First-principles data

bare C54-TiSi2(001) versus amorphous HfO2 with 6.7 OH per nm², initial uptake of tetrakis(dimethylamido)hafnium after the inhibitor bis(dimethylamino)dimethylsilane (100 Pa; a layer with a one-molecule gap in each cell wherever it stays), precursor at 10 Pa by transition-state theory on rev-vdW-DF2//r2SCAN+rVV10 (no better than guessing on published processes) (remark: this method missed its lab check on sticking probabilities; first steps on ideal surfaces, not a film's selectivity; one patch of a glass that a learned potential made; the slab has a lower form; this approach missed its lab check on selectivity; uptake on HfO2 may be too high; uptake on TiSi2(001) may be too high) → log10 of the uptake rate on TiSi2(001) over that on HfO2 (150 °C) 0.0, log10 of the uptake rate on TiSi2(001) over that on HfO2 (250 °C) 0.0, log10 of the uptake rate on TiSi2(001) over that on HfO2 (350 °C) 0.3